| formula | symmetry | method | optical dielectric constant (real part, 633 nm) | imaginary dielectric function ε2(633 nm) |
|---|---|---|---|---|
| Rb2NaCdF6 | Fm-3m | DFT (r2SCAN) | 3.3 | 0.12 |
| ordered YSb0.2As0.8 | I4/m | r²SCAN+rVV10 | 8.2 | 11 |
| MgNiB4 | Pbam | DFT (r2SCAN) | 6.9 | 12 |
| La4MgAg3 | Pmmm | DFT (r2SCAN) | -4.3 | 14 |
| YFe2Ge2 | I4/mmm | DFT (r2SCAN) | -0.93 | 16 |
| Y2Cu4Ga3Si | P-4m2 | DFT (r2SCAN) | -6.8 | 15 |
| Ca8Pd2In | C2/m | DFT (r2SCAN) | -8.4 | 9.0 |
| MoPd5Au4 | P4/mmm | DFT (r2SCAN) | -9.8 | 20 |